DFT results

- ZnK4As2 (R-3m): r2SCAN formation energy -0.59 eV/atom
- CdLaSbO (P4/nmm): r2SCAN formation energy -1.92 eV/atom
- Au4PdCs6H18 (I4/mmm): r2SCAN+rVV10 formation energy -0.27 eV/atom
- Ni2CuAuSn4 (P-3m1): PBEsol formation energy -0.22 eV/atom